Formula	System	Theory	Remark	Result
pristine rhodium (111) substrate	Cl atom (in Cl2Si; bonded to Si) of reacted SiHCl3 (split into Cl2Si (on Rh), H (on Rh) and Cl (on Rh)), adsorbed at an areal density of 1.01/nm²	r²SCAN ΔSCF on r²SCAN+rVV10 geometries	not checked against measurements; other products may be lower	core-level Cl 2p3/2 binding-energy shift (relative to Cl bonded to Si in gaseous SiHCl3, after adding the adsorbate-free surface's work function) -2.54 eV; initial-state part of the Cl 2p3/2 shift (relative to Cl bonded to Si in gaseous SiHCl3, after adding the adsorbate-free surface's work function) -0.07 eV; final-state (screening) part of the Cl 2p3/2 shift (relative to Cl bonded to Si in gaseous SiHCl3, after adding the adsorbate-free surface's work function) -2.47 eV
adsorbate-free (111) surface of CoSi2 with Si/Co/Si as its top three atomic layers	Cl atom (bonded to Ta; Cl-Ta 2.36 Å) of intact adsorbed TaCl5, adsorbed at an areal density of 0.91/nm²	RPBE ΔSCF on r²SCAN+rVV10 geometries	not checked against measurements; at best metastable, as a reacted form is lower; a charge-transfer final state, so the main line may lie higher	core-level Cl 2p3/2 binding-energy shift (relative to Cl bonded to Ta in gaseous TaCl5, a mean over 5 such atoms, after adding the adsorbate-free surface's work function) -2.99 eV
bare monoclinic HfO2(001)	Cl atom (bonded to Hf of the surface) of reacted Cl2 (split into Cl (on Hf) and Cl (on O)), coverage 0.95 per nm²	PBEsol ΔSCF on r²SCAN+rVV10 geometries	not checked against measurements; the surface is metastable, as it has a lower form; other products may be lower	core-level Cl 2p3/2 binding-energy shift (relative to Cl bonded to Cl in gaseous Cl2) -3.80 eV
fluorinated β-Ga2O3(010) surface carrying 2.9 terminal plus 8.7 bridging F per nm²	Cl atom (in Cl3Hf; bonded to Hf; one of 2 alike) of reacted HfCl4 (split into Cl3Hf (on F and Ga) and Cl (on Ga)), adsorbed at an areal density of 0.73/nm²	PBEsol ΔSCF on r²SCAN+rVV10 geometries	not checked against measurements; the surface is metastable, as it has a lower form; other products may be lower	core-level Cl 2p3/2 binding-energy shift (relative to Cl bonded to Hf in gaseous HfCl4) -1.02 eV